Simulation summary

At the DFT (r2SCAN) level, H at an interstitial site (Hᵢ) in 3R delafossite YCuO₂ shows an E_bind (single H interstitial) of -0.75 eV, a relaxation volume Ω_rel of an interstitial hydrogen atom of 0.6 Å³ and a ΔM_tot of the cell on adding one H atom of 1 μ_B.

According to r2SCAN+U, Fe₇Ga(PO₄)₈ [P1] has an enthalpy of formation of -2.19 eV/atom.

At the hybrid DFT (HSE06) level, Ca₄₈MnGe₇O₆₄ [Fm3̄m] shows a calculated band gap of 4.23 eV.

At the the study of a defect (r2SCAN, against HSE06's band edges) level, Cr on Si's site in zinc-blende GeSi [F-43m] shows a mid-gap defect formation energy in the most favourable chemical-potential limit of 2.72 eV.

According to DFT (r2SCAN), TaNbC2 [P63/mmc] has a volume of 11.2 Å3/atom.

At the DFT (r2SCAN) level, Bi8Sb7PO32 [P-1] shows an enthalpy of formation of -1.51 eV/atom.

At the r2SCAN+rVV10 level, La₂FeN₃ [Immm] shows an enthalpy of formation of -1.27 eV/atom.

At the hybrid DFT (HSE06) level, As₂Te₂S [R3̄m] shows a calculated band gap of 0.96 eV.

According to DFT (r2SCAN), the Ag₈Zn₃NiSc₄F₂₈(101̄) surface [P1̄] has a surface energy σ of 0.49 J m⁻².

At the rev-vdW-DF2 level, AlSb7(PO4)8 [Cm] shows a net spin moment of 0.00 μ_B/atom.

At the r2SCAN+rVV10 level, KTl₃Se₂ [C2/m] shows a net spin moment of 0.00 μ_B/atom.

According to DFT (r2SCAN), Co₂AlO₄ [Imma] has an enthalpy of formation of -2.05 eV/atom.